Simulation summary

DFT (r2SCAN) run on Sc8C3NS3 in R-3m (remark: doubtful: the average over energy may be far from the value at the Fermi level itself, and can even change the other way) finished: density of states within about 0.4 eV of the Fermi level = 0.295 states/eV per atom
r2SCAN+D3(BJ) run on ordered Ga2S1.5Te1.5 in Cm, nanosheet, 2L (remark: doubtful) finished: work function = 5.0 eV